DFT results

crystal & case & theory & remark & theoretical change in the band gap on doping (between the host-like band edges) [eV] \\
\hline
2H-MoTe2 (P63/mmc) with Sb on 1% of the Te sites (2.6×10²⁰ cm⁻³) & bulk layered crystal, periodic array of neutral dopants, at the undoped r2SCAN+rVV10 lattice, no spin-orbit coupling & LAK on r2SCAN+rVV10 geometries & the same calculation in HSE06 missed its lab check & -0.029 \\
F-43m AlP host with carbon incorporated at 1.56% of the aluminum lattice positions (3.8×10²⁰ cm⁻³) & periodic array of neutral dopants, at the undoped r2SCAN lattice, no spin-orbit coupling & r²SCAN & not checked against measurements & -0.018 \\
Te-doped Si$_{3}$Ge (P-4m2, 3.12% of Ge sites substituted, 3.8×10²⁰ cm⁻³) & ordered alloy, periodic array of neutral dopants, at the undoped r2SCAN lattice, no spin-orbit coupling & LAK on r2SCAN geometries & the same calculation in HSE06 missed its lab check & -0.244 \\
Pb-doped Si$_{3}$Ge (P-4m2, 1.5×10²¹ cm⁻³, 4.17% of Si sites substituted) & ordered alloy, periodic array of neutral dopants, site beside 2 Si and 2 Ge, at the undoped r2SCAN lattice, site symmetry mm2, no spin-orbit coupling & HSE06 on r2SCAN geometries & this method missed its lab check; another form is close in energy, and other methods may prefer it & -0.107 \\
Se-site-doped 2H-MoSe$_{2}$ (P63/mmc) with an atomic ratio Si/(Se + Si) of 2.08% (6.7×10²⁰ cm⁻³) & bulk layered crystal, periodic array of neutral dopants, at the undoped r2SCAN+rVV10 lattice, no spin-orbit coupling & TASK on r2SCAN+rVV10 geometries & not checked against measurements; other states lie between the host-like edges & 0.064 \\
Ge-substituted BAs (F-43m, B-site dopant fraction 6.25%, dopant concentration 2.3×10²¹ cm⁻³) & periodic array of neutral dopants, at the undoped r2SCAN lattice, no spin-orbit coupling & HSE06 on r2SCAN geometries & this method missed its lab check & -0.206 \\
S-site-doped 2H-MoS$_{2}$ (P63/mmc) with an atomic ratio Se/(S + Se) of 2.08% (7.7×10²⁰ cm⁻³) & bulk layered crystal, periodic array of neutral dopants, at the undoped r2SCAN+rVV10 lattice, no spin-orbit coupling & HSE06 on r2SCAN+rVV10 geometries & this method missed its lab check & -0.012 \\
F-43m GaAs host with phosphorus incorporated at 3.12% of the arsenic lattice positions (6.9×10²⁰ cm⁻³) & periodic array of neutral dopants, at the undoped r2SCAN lattice, no spin-orbit coupling & HSE06 on r2SCAN geometries & this method missed its lab check & 0.010 \\